With r2SCAN on HSE06 geometries, we obtain for zinc incorporated on the aluminum sublattice next to hafnium incorporated on the aluminum sublattice in aluminium nitride (charge -1, spin 1/2, about Cs symmetry, nucleus: N with 4 Al at 1.87 to 1.90 Å, 3.66 Å from the atom with the most spin, mean of 2 alike) (remark: the sign means little, as η is near 1) a ¹⁴N NQCC of -0.12 MHz.
Calculations on silicon incorporated on the boron sublattice in hexagonal boron nitride (at the measured lattice, charge 0, spin 1/2, about C3v symmetry, nucleus: N with 3 B at 1.45 Å, 3.8 Å from the atom with the most spin, mean of 6 alike) with r2SCAN on HSE06 geometries yield a ¹⁴N NQCC of -0.09 MHz and a Voronoi atomic spin population ρ of 0.002 electrons.
Calculations on strontium incorporated on the gallium sublattice in gallium mononitride (charge 0, spin 1/2, about Cs symmetry, nucleus: N with 4 Ga at 1.92 to 1.96 Å, 2.82 Å from the atom with the most spin, mean of 2 alike) with r2SCAN on HSE06 geometries yield a ¹⁴N NQCC of 0.20 MHz and a Voronoi atomic spin population ρ of 0.056 electrons.
Calculations on sulfur incorporated on the carbon sublattice next to nitrogen incorporated on the carbon sublattice in 4H-carborundum (4H polytype, charge 0, spin 1/2, on the hexagonal site of C and the quasi-cubic site of C, about Cs symmetry, nucleus: N with 4 Si at 1.82 to 2.03 Å, part of the defect, 5.2 Å from the atom with the most spin) with r2SCAN on HSE06 geometries (remark: probably depends on the cell's size) yield a ¹⁴N NQCC of -0.90 MHz and a Voronoi atomic spin population ρ of 0.003 electrons.